Within PBEsol, wurtzite ZnO:In with 8.33% cation-site substitution and 4.17% of cation sites vacant for charge compensation (cell and ions relaxed to zero stress, single Zn42In4O48 SQS cell) (remark: not checked against measurements; the gap is narrow, which makes responses unsure) is found to have an electromechanical coupling kt² of 22.3 %.
Within HSE06, wurtzite ZnO:Sn with 2.08% cation-site substitution and 2.08% of cation sites vacant for charge compensation (cell and ions relaxed to zero stress, single Zn46SnO48 SQS cell) (remark: not checked against measurements) is found to have an electromechanical coupling kt² of 9.4 %.
wurtzite ZnO with Li on 4.17% of the cation sites and compensating vacancies on 2.08% of the O sites (stress-free, one quasi-random Zn46Li2O47 cell) was studied in PBEsol (remark: not checked against measurements), where its electromechanical coupling kt² equals 7.3 %.